First-principles data

Ca3AsBr3 (Pm-3m)
functional: r2SCAN with spin-orbit coupling
r²SCAN valence-band split-off gap Δ_so: 0.227 eV
r²SCAN spin-splitting energy ΔE at the VBM: 0.000 meV
r2SCAN Rashba coefficient α_R at the valence band maximum: 0.00 eV Å
conduction-band split-off energy (r2SCAN): 0.000 eV
r2SCAN spin splitting at the conduction band minimum: 0.000 meV

TaCu3Te4 (P-43m)
functional: r2SCAN with spin-orbit coupling
r²SCAN valence-band split-off gap Δ_so: 0.277 eV
r²SCAN spin-splitting energy ΔE at the VBM: 1 meV
r2SCAN spin splitting at the conduction band minimum: 54 meV
Rashba coupling strength α_R at the bottom of the conduction band in r2SCAN: 0.53 eV Å
single-axis share of the spin texture at the conduction band minimum in r²SCAN: 50 %